Calculated properties

DFT-PBEsol predicts that zinc-blende MgSe in F-43m, #216 has a directionally averaged lattice thermal conductivity κL at 300 K of 18.67 W m-1 K-1 and a κl,avg (300 K, no isotope scattering) of 19.98 W m-1 K-1.
DFT-r2SCAN gives NaAg3TiS4 in P-43m a directionally averaged lattice thermal conductivity κL at 300 K of 1.507 W m-1 K-1 and a κl,avg (300 K, no isotope scattering) of 1.512 W m-1 K-1.
PET-OMAD-S (machine-learned potential) gives ZnCdS2 in P-4m2 a directionally averaged lattice thermal conductivity κL at 300 K of 15.56 W m-1 K-1, a 300 K lattice thermal conductivity (LTC) transverse to the c axis of 16.33 W m-1 K-1, a κL along the c axis at 300 K of 14.01 W m-1 K-1 and a κl,avg (300 K, no isotope scattering) of 16.72 W m-1 K-1.
DFT-r2SCAN gives ordered Mg0.8Zn0.2O in R-3m, #166 (-0.8% (0001) biaxial strain) a directionally averaged lattice thermal conductivity κL at 300 K of 16.17 W m-1 K-1, a 300 K lattice thermal conductivity (LTC) transverse to the c axis of 20.62 W m-1 K-1, a κL along the c axis at 300 K of 7.287 W m-1 K-1 and a κl,avg (300 K, no isotope scattering) of 17.22 W m-1 K-1.
DFT-r2SCAN predicts that Zn2MgO3 in I4/mmm, #139 (6 GPa) has a directionally averaged lattice thermal conductivity κL at 300 K of 20.04 W m-1 K-1, a 300 K lattice thermal conductivity (LTC) transverse to the c axis of 21.93 W m-1 K-1 and a κl,avg (300 K, no isotope scattering) of 20.46 W m-1 K-1.
DFT-r2SCAN predicts that ZnBaOS in Cmcm, #63 has a directionally averaged lattice thermal conductivity κL at 300 K of 3.236 W m-1 K-1 and a κl,avg (300 K, no isotope scattering) of 3.257 W m-1 K-1.
PET-OMat-S (machine-learned potential) gives ordered Sn0.5Si0.5O2 in Cmmm, #65 (uniaxial strain ∥ [001]: -1%) a directionally averaged lattice thermal conductivity κL at 300 K of 27.59 W m-1 K-1 and a κl,avg (300 K, no isotope scattering) of 28.68 W m-1 K-1.
DFT-PBEsol predicts that Al2In3P3Sb2 in R3m, #160 (remark: doubtful: two programs disagree under PBEsol) has a directionally averaged lattice thermal conductivity κL at 300 K of 8.360 W m-1 K-1, a 300 K lattice thermal conductivity (LTC) transverse to the c axis of 10.76 W m-1 K-1, a κL along the c axis at 300 K of 3.567 W m-1 K-1 and a κl,avg (300 K, no isotope scattering) of 8.396 W m-1 K-1.
PET-OMat-S (machine-learned potential) gives BiYO3 in R-3, #148 a directionally averaged lattice thermal conductivity κL at 300 K of 2.660 W m-1 K-1, a 300 K lattice thermal conductivity (LTC) transverse to the c axis of 2.735 W m-1 K-1, a κL along the c axis at 300 K of 2.512 W m-1 K-1 and a κl,avg (300 K, no isotope scattering) of 2.661 W m-1 K-1.
When unstrained HfO2 (phase not stated) is measured, the thermal conductivity is 1.73 W/(m K) (ceramic, density 9.0 g/cm3). PET-MAD-S 1.6 (machine-learned potential) predicts that ferroelectric orthorhombic HfO2 (uniaxial strain ∥ [001]: -4.5%) has a directionally averaged lattice thermal conductivity κL at 300 K of 13.26 W m-1 K-1 and a κl,avg (300 K, no isotope scattering) of 13.31 W m-1 K-1.
DFT-r2SCAN predicts that ZnCdSe2 in P3m1 (3 + 3 superlattice) has a directionally averaged lattice thermal conductivity κL at 300 K of 4.523 W m-1 K-1, a 300 K lattice thermal conductivity (LTC) transverse to the c axis of 5.091 W m-1 K-1, a κL along the c axis at 300 K of 3.386 W m-1 K-1 and a κl,avg (300 K, no isotope scattering) of 4.639 W m-1 K-1.
PET-OMat-S (machine-learned potential) gives AlBN2 in Pmc21, #26 (-1.2% (100) biaxial strain) a directionally averaged lattice thermal conductivity κL at 300 K of 48.33 W m-1 K-1 and a κl,avg (300 K, no isotope scattering) of 49.03 W m-1 K-1.
PET-MAD-S 1.6 (machine-learned potential) predicts that ordered Mg0.5Zn0.5Se in P-4m2, #115 (+1.5% shear deformation between [100] and [001]) has a directionally averaged lattice thermal conductivity κL at 300 K of 16.66 W m-1 K-1, a 300 K lattice thermal conductivity (LTC) transverse to the c axis of 17.68 W m-1 K-1, a κL along the c axis at 300 K of 14.63 W m-1 K-1 and a κl,avg (300 K, no isotope scattering) of 17.89 W m-1 K-1.
DFT-PBEsol gives Cd3Se2S in Cmc21, #36 a directionally averaged lattice thermal conductivity κL at 300 K of 7.229 W m-1 K-1 and a κl,avg (300 K, no isotope scattering) of 7.399 W m-1 K-1.
DFT-r2SCAN gives ZnBe3Te4 in P-43m, #215 a directionally averaged lattice thermal conductivity κL at 300 K of 24.24 W m-1 K-1 and a κl,avg (300 K, no isotope scattering) of 27.67 W m-1 K-1.
In experiments on BN (F-43m), the thermal conductivity is 6 W/(cm K) (cubic, polycrystal). DFT-r2SCAN gives BN in F-43m, #216 a directionally averaged lattice thermal conductivity κL at 300 K of 847.3 W m-1 K-1 and a κl,avg (300 K, no isotope scattering) of 1892 W m-1 K-1.